Calculated properties

- ScSr₂SbO₆ [C2/m], neutral O vacancy (4-fold site), 30-atom cell, from the pure elements: DFT (PBEsol) formation energy 4.07 eV
- lithium magnesium platinum antimonide (LiMgPtSb) [F4̄3m], (110) face, 9.1 Å film: PET-OMAD-S (machine-learned potential) surface energy 0.55 J/m²
- PrRu4As12 [Im-3]: LDA+U density of states within about 0.4 eV of the Fermi level 0.499 states/eV per atom, spin polarisation near the Fermi level -42.67 %, largest spin moment on one atom 0.064 μB
- calcium nitride (Ca₃N₂) [P3̄m1]: HSE06 hybrid DFT computed band gap 2.74 eV; vs lab value: Ca3N2 (α, anti-bixbyite, Ia-3): band gap = 1.55 eV
- Ta3Mo5 [I4/mmm], (100) surface, 6.7 Å film: r2SCAN meta-GGA surface energy 3.10 J/m²
- Mn2CoO6, sheet: DFT (PBEsol) (remark: doubtful: the moment doesn't fit the electron count, so bands are partly filled on this k-mesh) density of states within about 0.4 eV of the Fermi level 0.552 states/eV per atom, spin polarisation near the Fermi level -11.59 %, largest spin moment on one atom 2.507 μB
- intermetallic MoRu₁₀Co [R3̄]: HSE06 hybrid DFT density of states within about 0.4 eV of the Fermi level 0.807 states/eV per atom
- Ga8Se3S5 [P1]: RS-DDH computed widest gap near the Fermi level 2.272 eV, computed gap between filled and empty levels 2.272 eV
- lanthanum tantalum oxide (LaTaO₄) [I4₁/a], (101) face, 4.9 Å film: HSE06 hybrid DFT electron affinity 2.09 eV
- intermetallic YAl, (001)-cut slab, about 11 Å thick: DFT-LDA work function 3.63 eV
- YMn2PN [Cmcm]: DFT (PBEsol) (remark: doubtful: it relaxed to a cell whose proportions differ from the given one's by over 8%) lowest optical phonon at the zone centre (negative if imaginary) 131.5 cm⁻¹
- intermetallic GdSn₂ (010) [Cmcm], 8.1 Å film: DFT (PBEsol) surface energy 1.07 J/m²
- scandium vanadium oxide (ScVO₃) [R3̄], (0001) face, 9.3 Å film: HSE06 hybrid DFT magnetic moment 0.40 μB per atom
- PbGe₂Br₆ [C2/m], free-standing 2D crystal, 3 layers: r2SCAN+rVV10 electron affinity 4.18 eV
- RhAgGeS₄ [Imma], substitutional Sb impurity at the S site (next to 1 Ag, 1 Ge and 2 Rh), 1 in 16: MS0 (remark: doubtful) net spin moment of the cell 0.240 μB, largest spin moment on one atom 0.027 μB
- RbCsSb₂S₄ (100) [C2], 11.8 Å film: HSEsol computed band gap 2.47 eV
- SrTeO4 [C2/c], (001) surface, 6.2 Å film: N12 electron affinity 4.60 eV
- Sc5Bi [Cmmm], (010) surface, 13.9 Å film: WC work function 2.75 eV
- As₂SSe₂ [P1̄], substitutional Pb impurity at the As site (next to 3 Se), 1 in 12: rVV10 computed gap between filled and empty levels 0.000 eV
- Hg₂Cd₃STe₄ [R3m]: Stillinger-Weber (force field) volume 31.9 Å³ per atom
- strontium lanthanum zirconium oxide (SrLa₂ZrO₆) [R3], substitutional N impurity at the O site (next to 1 Zr), 16.7% N: DFT (PBEsol) net spin moment of the cell 1 μB, largest spin moment on one atom 0.645 μB
- NiSiP₂ (112̄0) [P3m1], 6.9 Å film: HSE03 work function 5.45 eV
- intermetallic RuPt₈ (110) [I4/mmm], 11.7 Å film: r2SCAN meta-GGA density of states within about 0.2 eV of the Fermi level 1.675 states/eV per atom
- strontium magnesium sulfide (Sr₂MgS₃) [P3̄m1], neutral Sr vacancy, 24-atom cell: BLYP (remark: doubtful: the moment doesn't fit the electron count, so bands are partly filled on this k-mesh) computed widest gap near the Fermi level 2.756 eV, computed gap between filled and empty levels 0.000 eV